Task: estimate the DFT-PBE result for IrCoSi₂ [P2₁] (uniaxial strain ε = +2.4% along [001]).
Answer: unit-cell parameter a 4.561 Å, unit-cell parameter b 4.595 Å, cell parameter along the c axis 4.736 Å, crystallographic density Dx 10.28 g cm⁻³, average nearest-neighbor distance 2.379 Å and d_min(Si–first shell) 2.353 Å

Q: What does DFT-PBEsol give for GeSi₂O₆ [C2] (-1% equibiaxial strain in (001))?
A: The unit-cell parameter a is 8.581 Å, the unit-cell parameter b is 4.881 Å, the cell parameter along the c axis is 5.530 Å, the crystallographic density Dx is 3.223 g cm⁻³, the average nearest-neighbor distance is 1.639 Å and the d_min(Ge–first shell) is 1.739 Å.

Q: What does DFT-PBEsol give for Ti₄Ir₇Co [C2/m] (at a pressure of 5 GPa)?
A: The unit-cell parameter a is 8.530 Å, the unit-cell parameter b is 5.069 Å, the cell parameter along the c axis is 8.765 Å, the crystallographic density Dx is 14.92 g cm⁻³, the average nearest-neighbor distance is 2.575 Å and the d_min(Ir–first shell) is 2.382 Å.

Task: estimate the DFT-PBE result for IrV₃O₆ [R3m] (-3% equibiaxial strain in (0001)).
Answer: unit-cell parameter a 5.894 Å, cell parameter along the c axis 21.13 Å, crystallographic density Dx 3.455 g cm⁻³, average nearest-neighbor distance 1.744 Å, d_min(O–first shell) 1.693 Å and distance from oxygen to the furthest atom in its first coordination sphere 1.809 Å

Q: What does DFT-PBE give for Al₂PBr [R3̄m] (at a pressure of 0.5 GPa)?
A: The unit-cell parameter a is 3.772 Å, the cell parameter along the c axis is 20.00 Å, the crystallographic density Dx is 3.333 g cm⁻³, the average nearest-neighbor distance is 2.646 Å, the d_min(Al–first shell) is 2.533 Å and the distance from aluminum to the furthest atom in its first coordination sphere is 2.533 Å.

Task: estimate the rev-vdW-DF2 result for SiAs₂CSe₅ [P3m1].
Answer: unit-cell parameter a 3.702 Å, cell parameter along the c axis 15.22 Å, crystallographic density Dx 5.374 g cm⁻³ and average nearest-neighbor distance 2.538 Å

Task: estimate the DFT-PBEsol result for an isolated sheet of BN.
Answer: unit-cell parameter a 2.504 Å, average nearest-neighbor distance 1.445 Å, vertical distance between the top and bottom atoms 0.000 Å, d_min(N–first shell) 1.445 Å and distance from nitrogen to the furthest atom in its first coordination sphere 1.445 Å

Q: What does DFT-PBEsol give for CoCu₃ [Cmme]?
A: The unit-cell parameter a is 2.670 Å, the unit-cell parameter b is 4.078 Å, the cell parameter along the c axis is 16.42 Å, the crystallographic density Dx is 9.270 g cm⁻³ and the average nearest-neighbor distance is 2.415 Å.

Q: What does DFT-PBEsol give for LuTaO4 [P-4m2] (at 5 GPa)?
A: The unit-cell parameter a is 3.517 Å, the cell parameter along the c axis is 5.232 Å, the crystallographic density Dx is 10.78 g cm⁻³, the average nearest-neighbor distance is 2.070 Å, the d_min(Ta–first shell) is 2.007 Å and the distance from tantalum to the furthest atom in its first coordination sphere is 2.007 Å.
Experiment gives LuTaO4 (phase not stated) at ambient pressure a density of 9.75 g/cm³.

Q: What does DFT (r2SCAN) give for BaSr2Nb3O9 [P4/mmm] (+2.4% biaxial strain in the (110) plane)?
A: The unit-cell parameter a is 4.063 Å, the cell parameter along the c axis is 12.51 Å, the crystallographic density Dx is 5.920 g cm⁻³, the average nearest-neighbor distance is 2.197 Å, the d_min(Ba–first shell) is 2.810 Å and the distance from barium to the furthest atom in its first coordination sphere is 2.961 Å.

Task: estimate the DFT-PBE result for gamma TiAl.
Answer: unit-cell parameter a 2.824 Å, cell parameter along the c axis 4.065 Å, crystallographic density Dx 3.834 g cm⁻³, average nearest-neighbor distance 2.824 Å, d_min(Ti–first shell) 2.824 Å and distance from titanium to the furthest atom in its first coordination sphere 2.849 Å
In the lab, TiAl (L1_0, P4/mmm) shows a density of 3.89 g/cm³. In the lab, TiAl (tetragonal P4/mmm) shows a = 2.826, c = 4.074 Å (phase in multiphase Dy-doped Ti-Al alloy, XRD Rietveld refinement).

Task: estimate the DFT-PBE result for PbSiGe₂ [P3m1] (-1.6% equibiaxial strain in (0001)).
Answer: unit-cell parameter a 4.152 Å, cell parameter along the c axis 21.45 Å, crystallographic density Dx 5.920 g cm⁻³, average nearest-neighbor distance 2.544 Å, d_min(Ge–first shell) 2.414 Å and distance from germanium to the furthest atom in its first coordination sphere 2.796 Å

Q: What does rev-vdW-DF2 give for AlBN₂ [C2/m]?
A: The unit-cell parameter a is 13.28 Å, the unit-cell parameter b is 2.757 Å, the cell parameter along the c axis is 5.013 Å, the crystallographic density Dx is 2.507 g cm⁻³, the average nearest-neighbor distance is 1.538 Å and the interaxial angle β in the conventional cell is 108.2 degrees.

Task: estimate the DFT-PBEsol result for Ag₂PbSnS₄ [C2/m] (uniaxial strain ε = +0.8% along [100]).
Answer: unit-cell parameter a 12.58 Å, unit-cell parameter b 3.859 Å, cell parameter along the c axis 6.795 Å, crystallographic density Dx 6.875 g cm⁻³, average nearest-neighbor distance 2.673 Å and d_min(Ag–first shell) 2.636 Å

Task: estimate the DFT-PBE result for HfSiC₂ [R3m].
Answer: unit-cell parameter a 3.310 Å, cell parameter along the c axis 16.79 Å, crystallographic density Dx 7.211 g cm⁻³ and average nearest-neighbor distance 1.976 Å

Q: What does DFT-PBEsol give for PtNiAl₂ [Pmn2₁] (-3% equibiaxial strain in (100))?
A: The unit-cell parameter a is 4.228 Å, the unit-cell parameter b is 4.978 Å, the cell parameter along the c axis is 4.991 Å, the crystallographic density Dx is 9.728 g cm⁻³, the average nearest-neighbor distance is 2.444 Å and the d_min(Pt–first shell) is 2.469 Å.